LuPt2Si2 in C2/m by r²SCAN -> calculated Eg 0.00 eV
tetragonal OsBa₂O₄ in I4/mmm by r2SCAN+rVV10 -> volumetric mass density 8.26 g/cm^3, E_coh per atom 5.78 eV per atom, electronic DOS g(EF) 0.288 per eV per atom
30-nm-thick germanium film containing 4×10²⁰ gallium atoms/cm³ on a wafer with 1×10¹⁷ phosphorus atoms/cm³ after heat treatment at 850 °C for 0.006 seconds by VASP (LDA) -> active dopant concentration at the surface 38.1 10¹⁹ cm⁻³
Mo5SiSb2 in I4/mcm by r²SCAN -> net magnetization 0.00 μB per atom
Cu-covered Ru(0001) held at 230 °C under 3 Pa by RPBE -> lowest second-layer exchange energy 1.46 eV, forward barrier of the O + H step 1.18 eV
orthorhombic La₃AsS₃ in P222₁ by r2SCAN+rVV10 -> volumetric mass density 5.67 g/cm^3, E_coh per atom 5.92 eV per atom
In₄As₃Sb with −1% applied strain by golden rule on k·p from HSE with spin-orbit coupling, exact exchange interpolated by composition -> second-order radiative rate coefficient B 0.171 10⁻¹⁰ cm³/s
SiGe grown at 800 °C with 8% Ge and Ga doping of 10^20.11 cm⁻³ by our DFT code (r2SCAN) -> log10 of the free hole concentration p in cm⁻³ 20.11
orthorhombic LiCl·H₂O in Pmma, ion: Li, by: vacancy, directions: 3 by r2SCAN (on a learned potential's structures, which DFT didn't relax again where its forces were small, with any size correction from that potential's own relaxations) -> 3D percolation barrier for vacancy-mediated Li migration 0.44 eV
AcOCl in P4/nmm by r²SCAN -> volumetric mass density 7.14 g/cm^3, E_hull (compound itself excluded from the hull) -235 meV atom⁻¹, E_coh per atom 6.07 eV per atom [lab value: density 7.23 g/cm³ (tetragonal)]
Ge–35% Si alloy with gallium doping of 10^19.4 cm⁻³, grown at 850 °C under a hydrogen partial pressure of 10^−1.5 bar and post-annealed at 650 °C by HSE (25% exact exchange in Si, 33% in Ge) defect energies with mass action -> log10 of the free hole concentration p in cm⁻³ 19.40, supersaturation Δμ -0.503 eV
tetragonal Ni₂LaSi₂ in I4/mmm by r2SCAN+rVV10 -> formation energy -0.69 eV per atom
trigonal SnZr₂H₃ in P3̄m1 by r2SCAN, with faces that a learned potential relaxed and DFT didn't -> 5 nm particle formation energy from slabs optimized with a machine learning potential rather than DFT -0.369 eV per atom
orthorhombic GaTlF₄ in Pnma by DD-r2SCANH with spin-orbit coupling -> Eg^dir − Eg (DD-r2SCANH) 0.00 eV
NV⁻ center in 3C-SiC with one Sn and two Ge cap atoms under (+1.6, +0.4, 0)% strain by our DFT code (PBE, 216 sites) -> zero-field splitting D 802.3 MHz, rhombic fine-structure parameter E 95.4 MHz
monoclinic LaKGeSe₄ in P2₁ by r²SCAN -> ε∞ (r2SCAN) 5.35
tetragonal Sn₂USb in P4/mmm by r²SCAN -> formation energy -0.27 eV per atom
LaPt in Pm-3m, (110) surface by r2SCAN+rVV10 -> surface energy γ 0.97 J/m²
K4MoO5 in P-1 by r²SCAN -> net magnetization 0.00 μB per atom
orthorhombic Ru₂LaB₂ in Fddd by GGA-PBE -> cell volume per atom 15.2 Å³ per atom
rhombohedral BaRbH₃ in R3̄ by r2SCAN+rVV10 -> formation energy -0.39 eV per atom
SiC (polytype 4H, dopant Al, dopant concentration 10^20.4/cm³, growth temp. 1750 °C, anion share 0.8) by VASP (PBEsol with hybrid band edges) (remark: in holes, at the solubility limit) -> log₁₀(doping limit/cm⁻³) 17.16
monoclinic potassium chlorate in P2₁/m by r2SCAN+rVV10 -> volumetric mass density 2.50 g/cm^3, E_hull (compound itself excluded from the hull) 87 meV atom⁻¹, E_coh per atom 3.03 eV per atom [lab value: density 2.3 g/cm³ (298 K)]
LaCoGe in Pnma by r²SCAN -> formation energy -0.53 eV per atom
rhombohedral HfAg₂Br₆ in R3̄ by r2SCAN+D4 -> net magnetization 0.00 μB per atom
Pr2YPt2 in C2/m by r²SCAN (remark: 4f levels left out) -> calculated Eg 0.00 eV
orthorhombic BiBaO₂Cl in Cmcm by r2SCAN+rVV10 -> hydrogenic donor binding energy 162.09 meV, effective donor Bohr radius aD 4.3 Å, static relative permittivity εr screening a point charge 11.3
GeSi grown at 900 °C with 15% Si and Ga doping of 10^20.62 cm⁻³ by our DFT code (r2SCAN) -> log10 of the free hole concentration p in cm⁻³ 20.62, log10 of the solubility limit in cm⁻³ 20.91
tetragonal HfLaKO₄ in P4̄2₁m by r²SCAN -> formation energy -3.35 eV per atom
orthorhombic Pr₂La₂O₄Se₃ in Amm2, (100) face by the study of adsorption in HSE06 (starting from r2SCAN's structures) -> DFT-HSE06 adsorption energy of atomic hydrogen 0.04 eV
Nb-doped MoS₂ (10^20.67 cm⁻³) grown at 1100 °C with an anion share of 0.85 by VASP (PBEsol with hybrid band edges) (remark: an upper limit) -> log10 of the compensating charge density in e/cm³ 12
InGeAsO6 in P312 by r2SCAN+rVV10 -> electron effective mass 0.26 m₀